Simulation summary

Task: estimate the r²SCAN result for a free-standing 0.48 nm diameter [001] nanowire of TiSi (space group Pnma) (6 atoms per repeat, as Ti3Si3).
Answer: share of the bulk's bonds lost in the ideal cut (bonds of up to 3.08 Å) 50 % and share of undercoordinated atoms in the ideal cut 100 %

Task: estimate the r2SCAN+rVV10 result for a free-standing (11-20) film of 5 cation layers cut from hexagonal (P-3m1) La2O3 (indexed on a 3.9 × 3.9 × 6.1 Å cell, bare) (remark: not checked against measurements).
Answer: mean cation Bader charge in cation layer 1 (counted from the surface, mean of both faces) 2.03 e, mean cation Bader charge in cation layer 2 (counted from the surface, mean of both faces) 2.08 e and mean cation Bader charge in cation layer 3 (counted from the surface, mean of both faces) 2.08 e

Task: estimate the HSE06 on r2SCAN+rVV10 geometries result for erbium-doped AlN, rocksalt phase, doping level 50% of cation sites (stress-free, one quasi-random Al24Er24N48 cell) (remark: this method missed its lab check; 4f levels left out).
Answer: calculated band gap (counting any defect levels) 2.31 eV

Task: estimate the scalar-relativistic PBE0 result for an isolated Kr⁰–Hf⁰ atom pair (lowest electronic state found, relative to the separate atoms) (remark: not checked against measurements).
Answer: interaction energy (0.8 Å apart) 537.0 eV, interaction energy (0.9 Å apart) 335.5 eV and interaction energy (1 Å apart) 215.3 eV

Task: estimate the r2SCAN + dilute-defect thermodynamics result for a rhodium self-interstitial (Rh_i) in Rh2Si (space group Pnma, orthorhombic) (remark: not checked against measurements; a host atom left its site as it relaxed; may depend on the cell's size).
Answer: effective formation energy at low temperature (stoichiometric crystal) 4.36 eV

Q: What does LC-ωPBE-D3(BJ)/SMD//B3LYP-D4 give for H2PO4⁻-promoted hydrolytic scission of the Si–N bond of the Si3N4 model cluster Si(NHSiH3)2(OH)-NHSiH3 in water (3 further explicit waters, etchant at 1 mol/L, an alternative to the lowest path found, associative path) (remark: this method missed its lab check; ωB97M-V's Si-N barriers are far below those from measured etch rates)?
A: The Gibbs energy barrier at 25 °C (largest rise from the reactants or any minimum reached first) is 70.5 kJ/mol.

Task: estimate the ωB97M-V without VV10//ωB97X-D3(BJ) result for gaseous MnCpF (name: (cyclopentadienyl)fluoromanganese) (remark: not checked against measurements).
Answer: mean static electronic polarizability 11.3 Å³

Q: What does CCSD(T)//ωB97X-D3(BJ) give for dissociative electron attachment to gas-phase C2F5Cl producing CF2Cl⁻ and CF3 (parent molecule: chloropentafluoroethane) (remark: not checked against measurements)?
A: The thermochemical threshold energy at 0 K is 1.97 eV.

Q: What does r2SCAN+rVV10 give for the etch step (*Ge)2GeBr2 + HBr(g) → (*Ge)GeBr3 + *GeH (HBr breaking the Ge-Ge back bond; once the site has reacted with 1 Br2) on Ge(100)-(2×1), with one Br on each dimer atom (1.28 nm² cell) (remark: not checked against measurements; includes the strain of a crowded layer; one ligand starts as a bridge to another atom)?
A: The adsorption energy before reaction (negative if bound) is -0.19 eV and the reaction energy (from the separated reactants to the product, at the best site found) is 0.67 eV.

Task: estimate the optB88-vdW//rev-vdW-DF2 result for adsorbed CO on Co/Si-terminated CoSi2(110) (remark: the same calculation in rev-vdW-DF2 missed its lab check).
Answer: adsorption energy (negative if bound) -1.71 eV and formation energy (against CH4(g), H2O(g) and H2(g)) 0.92 eV

Task: estimate the CCSD(T)//ωB97X-D3(BJ) result for the gas-phase dissociative electron attachment e⁻ + GaMe2(vinyl) → GaMe(vinyl)⁻ + CH3 (remark: not checked against measurements).
Answer: thermochemical threshold energy at 0 K 2.10 eV

Q: What does ωB97M-V/SMD//B3LYP-D4 give for the intermediate in the aqueous cleavage of the Si-O bond of Si(OH)3-OHf(OH)3 (a cluster model of a silicate of Hf) by F⁻ (3 further explicit waters, etchant at 1 mol/L, associative path; at this point: adduct)?
A: The Si-O Wiberg bond order (bond to the leaving group) is 0.46, the intrinsic atomic orbital charge on the central Si is 1.91 e, the intrinsic atomic orbital charge on the leaving O is -0.83 e and the Si-F Wiberg bond order (new bond) is 0.49.

Task: estimate the ωB97M-V//ωB97X-D3(BJ) result for gaseous Zn(CF3)2 (name: bis(trifluoromethyl)zinc).
Answer: Zn 4s share of the extra electron's orbital in the relaxed anion 45 %, C 2s share of the extra electron's orbital in the relaxed anion 12 %, C 2p share of the extra electron's orbital in the relaxed anion 10 %, F 2p share of the extra electron's orbital in the relaxed anion 4 %, share of the extra electron's orbital in the relaxed anion that lies outside the free atoms' occupied shells 28 % and root-mean-square radius of the extra electron's orbital in the relaxed anion 2.0 Å

Q: What does harmonic transition-state theory on r2SCAN+rVV10//rev-vdW-DF2 give for the decomposition of *HCOOH to *HCO and *OH on CH2CHCH2-modified Mo(110) (CH2CHCH2 coverage 2.7 nm⁻²) (1.12 nm² cell) (remark: the same calculation in rev-vdW-DF2 missed its lab check on clean surfaces' barriers; may be too fast, as any rise to the separated fragments isn't counted)?
A: The log10 of the backward rate constant in s⁻¹ (300 °C, per site at unit coverages) is -4.2.

Task: estimate the CCSD(T)//ωB97X-D3(BJ) result for the gas-phase dissociative ionization e⁻ + YCl2(SMe) → YCl(SMe) + Cl⁺ + 2 e⁻ (remark: not checked against measurements).
Answer: thermochemical threshold energy at 0 K 18.28 eV

Q: What does LAK + Boltzmann transport with a constant mean free path give for Ba3Hg10In (space group Immm, orthorhombic) (r2SCAN structure, axes a < b < c) (remark: the same calculation in r2SCAN missed its lab check; a component's sign depends on the scattering that is assumed)?
A: The ordinary weak-field Hall coefficient at 295 K (negative if electron-like) (field along a) is -0.067 ×10⁻¹⁰ m³/C, the ordinary weak-field Hall coefficient at 295 K (negative if electron-like) (field along b) is -0.631 ×10⁻¹⁰ m³/C, the ordinary weak-field Hall coefficient at 295 K (negative if electron-like) (field along c) is -5.87 ×10⁻¹⁰ m³/C and the ordinary weak-field Hall coefficient at 295 K (negative if electron-like) (averaged over directions) is -2.19 ×10⁻¹⁰ m³/C.

Task: estimate the r2SCAN+rVV10//rev-vdW-DF2 result for the reaction NiCl2* + Al* → AlCl* + NiCl* on Al/Ni-terminated NiAl(110) (remark: the same calculation in rev-vdW-DF2 missed its lab check; a lower minimum lies just before the saddle).
Answer: activation barrier from the separately adsorbed reactants 0.04 eV

Q: What does LDA on rescaled PBEsol geometries give for the step running along the [011] direction on the (100) facet of Al (space group Fm-3m, cubic) (unreconstructed, one layer high, from the vicinal (3 -1 1) surface with terraces 4.3 Å wide) (remark: rough, as it depends on the slab's thickness; such dipoles came out smaller than the few measured ones)?
A: The step dipole moment per period (positive if it lowers the work function) is 0.037 D.

Task: estimate the r2SCAN+rVV10 on rev-vdW-DF2 geometries result for an ordered monolayer of the thiol C2H6S (R-SH → RS* + ½ H2, R = ethyl) on bare Ni(111) (3.85 molecules per nm², 1 per cell) (remark: not checked against measurements; uncertain by about 0.2 μB).
Answer: change in the ferromagnetic slab's spin moment on coating -0.3 μB per molecule

Q: What does PBE0-D3(BJ)/SMD//B3LYP-D4 with no outer waters give for the aqueous ligand exchange [Pd(H2O)4]²⁺ + Cl⁻ → [PdCl(H2O)3]⁺ + H2O (remark: the same calculation in ωB97M-V/SMD missed its lab check; the method's mean absolute error on like measurements is 8.8 log units)?
A: The log10 of the binding constant at 25 °C is 18.0.

Q: What does transition-state theory on r2SCAN+rVV10 give for the reaction Ru(tmm)(CO)3 → C7H5O3Ru* + H* (by C-H scission; Ru(tmm)(CO)3 = tricarbonyl(trimethylenemethane)ruthenium) on clean Ir(111) surface (1.02 nm² cell, gas at 10 Pa) (remark: this method missed its lab check on sticking probabilities; with estimated vibrations)?
A: The log10 of the reverse rate constant in s⁻¹ (250 °C) is 9.3 and the log10 of the reaction probability per collision (250 °C) is 0.0.

Task: estimate the rev-vdW-DF2 result for CH2CCHC(ads) → CHCCHC(ads) + H(ads) on the Ru(10-15) surface (remark: not checked against measurements).
Answer: reaction energy (each species adsorbed separately) 0.00 eV

Task: estimate the HISS result for a rhenium-on-silicon substitution (ReSi) in β-Si3N4 (space group P6_3/m, hexagonal) (net spin 1 μB at charge -4 and 2 μB at charge -5, in a metastable form at charge -4) (remark: one charge is never the lowest (negative U); a lower electronic state was found; an unsure charge correction).
Answer: mass-weighted displacement ΔQ between the charge states (-4/-5) 1.26 amu^½ Å and largest displacement of an atom between the charge states (-4/-5) 0.07 Å

Q: What does r²SCAN give for an In atom (bonded to 6 O at 2.05 to 2.39 Å) in amorphous multicomponent oxide with In, Ga and Zn cations in a mole ratio of 1:3:2 (defect-free, quenched sample 2) (remark: such values missed their lab check, which had only other elements; a learned potential made the glass)?
A: The quadrupole coupling C_Q of ¹¹⁵In is -300 MHz and the field-gradient asymmetry η is 0.86.

Task: estimate the HSE06 on r2SCAN geometries result for an In atom (bonded to 6 O; 3.66 Å from the defect) at interstitial H (charge +1; as a hydroxyl; nearest metals Ga at 2.4 Å, In at 2.5 Å, In at 2.7 Å, In at 2.9 Å and In at 3.0 Å) in amorphous InGaZnO4 (remark: such values missed their lab check, which had only other elements; a learned potential made the glass).
Answer: quadrupole coupling C_Q of ¹¹⁵In 175 MHz

Q: What does PBE0-D3(BJ)//ωB97X-D3(BJ) give for the gas-phase dissociative electron attachment e⁻ + GaMe(NCO) → Ga(NCO) + CH3⁻ (remark: not checked against measurements)?
A: The thermochemical threshold energy at 0 K is 1.05 eV.

Task: estimate the HSE06 result for an O atom (bonded to 2 Si at 1.62 to 1.64 Å with an angle of 127°; 2.3 Å from the defect's centre; 2.3 Å into the amorphous SiO2 from the interface) at an O vacancy (charge 0; 0.6 Å into the amorphous SiO2 from the interface) in a stack of SiO2 on (110) silicon (remark: one small model of the interface).
Answer: intrinsic-atomic-orbital (IAO) charge of O (ground state) -0.90 e

Task: estimate the PBE0-D3(BJ)//ωB97X-D3(BJ) result for the gas-phase dissociative electron attachment e⁻ + CFClI → CClI⁻ + F (remark: not checked against measurements).
Answer: thermochemical threshold energy at 0 K 2.36 eV

Q: What does PBEsol give for Hf0.5Zr0.5O2:(Y,Nb) in the polar Pca2₁ phase, on 12.5% and 12.5% of cation sites respectively (stress-free, one quasi-random Hf12Zr12Y4Nb4O64 cell) (remark: not checked against measurements)?
A: The Hill bulk modulus is 193 GPa and the Hill shear modulus is 99 GPa.

Task: estimate the HSE06 on r2SCAN+rVV10 geometries result for antipolar orthorhombic (Pbca) Hf0.5Zr0.5O2 with Ge on 6.25% of the cation sites and uncompensated vacancies on 1.56% of the O sites (stress-free, one quasi-random Hf15Zr15Ge2O63 cell) (remark: not checked against measurements).
Answer: calculated band gap (counting any defect levels) 3.95 eV

Q: What does LAK ΔSCF on r2SCAN geometries give for a Zn atom (neighbours O at 1.93, 1.94 and 2.12 Å; H at 1.64 Å; nearest metal Zn at 2.90 Å; 1.64 Å from the defect) at an O vacancy holding one H (charge +1; as H on metal; the missing O was bonded to 4 Zn; nearest metals Zn at 2.1 Å, Zn at 2.3 Å, Zn at 2.4 Å, Zn at 2.6 Å and Zn at 3.3 Å) in amorphous multicomponent oxide with In, Ga and Zn cations in a mole ratio of 1:1:4 (remark: not checked against measurements; a learned potential made the glass; includes a lasting rearrangement of the glass; without the cell's charged background, about 0.2 eV higher per unit of positive charge)?
A: The core-level Zn 2p binding-energy shift (relative to its element's mean in the defect-free film) is 0.36 eV.

Q: What does HSE06 give for substitutional gallium (GaC) in C (space group Fd-3m, cubic) (charge -1)?
A: The on-site force constant of Ga (in any direction) is 46.1 eV/Å².